Calculated properties

β-Si3N4(0001), surface coverage 6.0 NH2 nm⁻² and 6.0 NH nm⁻², reaction N-H* + SiH3(NiPr2) → N-SiH3* + HNiPr2 (first ligand exchange), 1.50 nm² simulation cell by transition-state theory on r2SCAN+rVV10 (remark: this method missed its lab check on barriers) -> log10[k(100 °C)/s⁻¹], starting from the adsorbed state -5.2, log10[k(200 °C)/s⁻¹], starting from the adsorbed state -1.5, log10[k(300 °C)/s⁻¹], starting from the adsorbed state 0.8, log10[k(400 °C)/s⁻¹], starting from the adsorbed state 2.5
amorphous InGaZnO4 of low density (4.75 g/cm³), O atom (bonded to 2 In and 1 Zn; 3.59 Å from the defect) at an O vacancy holding one H (charge +1; as H on metal; the missing O was bonded to 2 Ga and 1 Zn; nearest metals Zn at 2.0 Å, Ga at 2.5 Å, Ga at 3.3 Å, In at 3.6 Å and In at 3.7 Å) by HSE06 on r2SCAN geometries (remark: such values missed their lab check; a learned potential made the glass; includes a lasting rearrangement of the glass) -> ¹⁷O quadrupolar coupling constant C_Q 5.74 MHz
amorphous SiO2 with 4.1 OH per nm², reaction [C2H3O2]* + Ru(tmm)(CO)3 → [C2H3O2]Ru(tmm)(CO)2* + CO (Ru(tmm)(CO)3 = tricarbonyl(trimethylenemethane)ruthenium) at a full inhibitor layer of acetic acid (bound by AcOH + OH* → C2H3O2* + H2O; 3.4 per nm²), less one molecule per cell,, 1.45 nm² cell, gas at 10 Pa by transition-state theory on rev-vdW-DF2//r2SCAN+rVV10 (remark: not checked against measurements; an unconfirmed saddle; one patch of a glass that a learned potential made; the slab has a lower form; with estimated vibrations) -> log10 of the rate constant from the adsorbed state in s⁻¹ at 250 °C -5.1
silicon–carbon bond scission by the OH⁻ ion in water for SiC or SiCO modeled as the cluster SiF3-CH2SiH3, microsolvated by 3 extra waters, 1 mol/L etchant, associative route by PBE0-D3(BJ)/SMD//B3LYP-D4 (remark: this method missed its lab check) -> ΔG of the reactant complex vs. separated reactants (25 °C) 31.3 kJ/mol, G_rel of the intermediate (adduct, 25 °C, separated reactants as reference) -48.3 kJ/mol, Gibbs energy of the second transition state relative to the separated reactants (Si-O forms, Si-C breaks and H transfer, 25 °C) 85.0 kJ/mol, Gibbs energy ΔG of the post-reactive complex relative to the reactants at infinite separation (25 °C) -132.0 kJ/mol
O-precovered Ru(0001) (0.25 ML, hcp sites, 2×2), Ti atom (in ITi; bonded to I, and to 2 O and 2 Ru of the surface) of reacted TiI4 (split into ITi (on O and Ru) and 3 × I (on Ru)), coverage 0.99 × 10¹⁴ cm⁻² by PBEsol ΔSCF on r2SCAN+rVV10 geometries (remark: its lab check passed, but had no case like this; its calibration, in a metal, may not carry over; other products may be lower; less sure for a transition metal in a compound) -> Ti 2p3/2 binding energy (referenced to the Fermi level, calibrated to one measured line) 454.70 eV
MoH(CO)2* dissociation to Mo(CO)2* + H* at the (110) surface of molybdenum by RPBE//rev-vdW-DF2 (remark: this method puts whole depositions too far uphill) -> ΔE of reaction with adsorbates at infinite separation 0.04 eV
monoclinic HfO2 (P2_1/c), substitutional carbon impurity at the oxygen site neighboring the hydrogen interstitial, ground-state configuration in each charge state by hybrid DFT (HSE06) (remark: its two charges lie on unlike sites or axes; not checked against measurements) -> ε(+1/-1) − E_VBM at ΔV/V = -1.5% (hydrostatic) 2.926 eV, ε(+1/-1) − E_VBM at ΔV/V = +1.5% (hydrostatic) 2.848 eV, ε(+1/-1) − E_VBM at -2% biaxial (001) strain 2.909 eV, ε(+1/-1) − E_VBM at +2% biaxial (001) strain 2.907 eV, defect level E(+1/-1) − Ev, uniaxially stressed along [100] to -1% strain 2.905 eV, defect level E(+1/-1) − Ev, uniaxially stressed along [100] to +1% strain 2.858 eV
Si(111) with every atop Si site capped by one H atom, ordered monolayer of the alkene C14H12 (Si-H* + R-CH=CH2 → Si-CH2CH2R*, R = biphenyl-4-yl), 2-molecule cell, 3.13 molecules/nm² by rev-vdW-DF2 (remark: this kind of calculation missed its lab check; such tilts were far too large) -> mean polar angle of the tail axes w.r.t. the surface normal 45 degrees
β-Ga2O3 (C2/m), substitutional lithium impurity at the gallium site neighboring a vacancy on the oxygen sublattice, ground-state configuration in each charge state by DD-r2SCAN (remark: not checked against measurements) -> charge-state transition level (+/0) referenced to the VBM 1.73 eV, pressure coefficient of the energy separation from the VBM up to the (+1/0) level -10 meV/GPa, pressure coefficient of the (+1/0) transition level relative to the conduction band, as depth below the CBM 55 meV/GPa
GaAs, hydrogen interstitial neighboring the hydrogen interstitial, charge 0, Cs but nearly D2d symmetry, local vibrational mode: the 3rd highest of 4, mainly a rattling of the whole H2 molecule by PBEsol at r2SCAN's lattice -> ω_harm (64-site cell, 1 k-point) 694 cm^-1
wurtzite GaN with B on 16.7% of the cation sites, (0001) film at +1% biaxial strain, one quasi-random Ga40B8N48 cell by DFT (LDA) (remark: not checked against measurements; linear only in small fields; linear only in small strains; functionals disagree widely) -> squared thickness-mode coupling factor k_t² 0.6 %
CHC(CF3)O adsorbate on Rh(211) by rev-vdW-DF2 -> Bader charge on the adsorbate (net) -0.64 e, ΔΦ_ads at an area of 1.07 nm² per adsorbate 0.45 eV, highest harmonic vibrational frequency of the adsorbate 2995 cm^-1
amorphous-phase HfAl2O5, one H2O molecule, site of lowest insertion energy in one supercell, nearest atom of the unperturbed glass 2.26 Å from its center, tightest contact H–O 1.36 Å, thermal motion neglected by r2SCAN+rVV10 (remark: a learned potential made the glass; for the intact gas, which may also react with the glass) -> highest harmonic frequency of the guest (host atoms fixed) 3280 cm^-1, 2nd highest harmonic eigenfrequency of the guest with the glass immobilised 1720 cm^-1, 3rd highest harmonic frequency of the guest (host atoms fixed) 1270 cm^-1, ω_harm of the guest (4th highest mode, fixed host) 1230 cm^-1, ω_harm of the guest (5th highest mode, fixed host) 1080 cm^-1, ω_harm of the guest (6th highest mode, fixed host) 850 cm^-1
the reaction AlH2(N(CH3)3)* → AlH(N(CH3)3)* + H* on Al/Ni-terminated NiAl(110) by r2SCAN+rVV10//rev-vdW-DF2 (remark: this method puts whole depositions too far uphill) -> ΔE of reaction with adsorbates at infinite separation -0.09 eV
SiH(SiH3)2-Br in water, prior to attack on the bond marked by the dash by ωB97M-V/SMD//B3LYP-D4 -> Wiberg bond index (WBI) for the Si-Br bond to the departing group 0.87, intrinsic atomic orbital (IAO) charge on the Si center 0.34 e, partial charge on the leaving bromine from intrinsic atomic orbital analysis -0.33 e, HOMO energy -9.566 eV, lowest unoccupied MO energy (orbital may be spatially diffuse) 0.530 eV